PBEsol0 run on BaCaAuAs (F-43m) finished: theoretical smallest direct gap = 1.801 eV
LDA run on LaAgOSe (P4/nmm), +2% strain applied along the [001] axis finished: theoretical smallest direct gap = 1.026 eV
HSE12s run on Sc3GaN4 (I4/mmm), 10 GPa finished: theoretical smallest direct gap = 1.733 eV
HSE06 run on CdZn7S5Se3 (P3m1), fixed MgZn7S5Se3 cell finished: theoretical smallest direct gap = 1.942 eV
evGW0@r2SCAN run on Y2S2Se (Immm), under +6.75% shear between [010] and [100] finished: theoretical smallest direct gap = 3.517 eV
HSE06 run on Zn3InGaO6 (R3m) finished: theoretical smallest direct gap = 2.800 eV
HSE06 run on Li2RaPbSe4 (I-42m), fixed Li2RaGeSe4 cell finished: theoretical smallest direct gap = 1.635 eV
MN12-SX run on MgZn7S4Se4 (P3m1) finished: theoretical smallest direct gap = 2.492 eV